With vdW-DF3-opt2, we obtain for BiGa2Au9 [#191] a density of states within about 0.4 eV of the Fermi level of 0.300 states/eV per atom.
Calculations on CdPt5P [#123] with r2SCAN+SOC yield a density of states within about 0.4 eV of the Fermi level of 0.430 states/eV per atom.
With r2SCAN, we obtain for a (100) slab of Rh2CeB2C [#139] (film thickness 5.7 Å) (remark: doubtful: the average over energy may be far from the value at the Fermi level itself, and can even change the other way) a density of states within about 0.2 eV of the Fermi level of 1.495 states/eV per atom.
With LDA, we obtain for Zn substituting for In in Mg2InGa [P4/mmm] (12.5% Zn) a density of states within about 0.4 eV of the Fermi level of 0.366 states/eV per atom.
With r2SCAN, we obtain for V_N[0] (site 3 of 3) in Zr4N3 [#160] (28-atom supercell, Zr-rich conditions) a defect formation energy of -0.35 eV.
With vdW-DF2, we obtain for Cd15MnAs32 [#23] a largest spin moment on one atom of 4.126 μB.
With PBEsol, we obtain for AlNi2Mo [#123] a density of states within about 0.4 eV of the Fermi level of 0.754 states/eV per atom.
Calculations on Ti_Bi in Bi2S3O12 [#15] (1-in-4 replacement) with HSE06 yield a computed gap between filled and empty levels of 3.302 eV and a net spin moment of the cell of 1 μB.
With HSE06, we obtain for Ti_Y (site 1 of 2) in hexagonal GaYO3 [#185] (1-in-6 replacement) (remark: doubtful: it includes the strain energy of another functional's geometry) a substitution energy of 2.14 eV.
Calculations on a two-dimensional crystal of Sn2SSe3 [#2] (1L) with SCAN+rVV10 yield an electron affinity of 5.26 eV.
Calculations on a (010) slab of Cu2Ti [#63] (film thickness 4.5 Å) with HSEsol (remark: doubtful: it includes the strain energy of another functional's geometry) yield a surface energy of 1.93 J/m².
With r2SCAN, we obtain for N substituting for O (site 3 of 3) in KLaTi2O6 [P4/mmm] (1 in 24) a substitution energy of 5.63 eV.
Calculations on Ir2K2TeSe3 [#8] with PBEsol yield an energy of mixing from KIrTe2 and KIrSe2 in the R-3m structure of 18.65 meV/atom.
Calculations on a (010) slab of PtTiSi2 [#31] (film thickness 16.7 Å) with HSE06 yield a work function of 3.93 eV.
With vdW-DF2, we obtain for O_i[0] in Cu2Co6Nb3Ta [#8] (supercell size: 36 atoms) a density of states within about 0.4 eV of the Fermi level of 1.167 states/eV per atom.
With r2SCAN, we obtain for a (100) slab of HgCuAgSiS4 [#82] (film thickness 8.3 Å) a mean distance to the nearest neighbour of 2.259 Å, a distance between the film's outermost nuclei of 7.954 Å and a shortest distance between two atoms of 2.056 Å.
Calculations on a sheet of HfVSe3Te [Cm] (1 layer) with rVV10 yield a density of states within about 0.2 eV of the Fermi level of 0.509 states/eV per atom, a spin polarisation near the Fermi level of 72.57 % and a largest spin moment on one atom of 1.382 μB.
Calculations on CuSrSb [#194] with PBEsol yield a density of states within about 0.4 eV of the Fermi level of 0.259 states/eV per atom.
With r2SCAN, we obtain for AgCu3O4 [#69] a mean distance from Cu to its 4 nearest neighbours of 1.911 Å.
With r2SCAN, we obtain for Al2SrBa2As4 [#12] a computed band gap of 0.56 eV.
Calculations on Na_Ca in AuPdCa2 [#123] (1-in-16 replacement) with LDA yield a density of states within about 0.4 eV of the Fermi level of 0.423 states/eV per atom.
Calculations on a sheet of Bi2In3SbTe9 [Cm] (1 layer) with r2SCAN+D3(BJ) (remark: doubtful) yield an ionization potential of 5.42 eV.
With PBEsol, we obtain for a neutral Cu vacancy in Sc5Cu2 [C2/c] (28-atom cell, Sc-rich) a defect formation energy of 0.98 eV.
Calculations on V_Sr[0] (site 3 of 3) in Au3Sr7 [#186] (40-atom supercell, Sr-rich conditions) with MACE-MPA-0 (machine-learned potential) yield a defect formation energy of 1.05 eV.